Computed values

Formula  Symmetry  Case  Method  Calculated density [g/cc]  Volumetric strain with respect to the ideal crystal with an equal number of sites (error bar of at least 0.5 percentage points) [%]
tetragonal Al2 Cu1  I4/mcm, tetragonal  randomly placed Ru atoms on Cu sites, concentration 19% on the copper sublattice, 6.2 per 100 sites overall  DFT (PBEsol)  4.69  1.3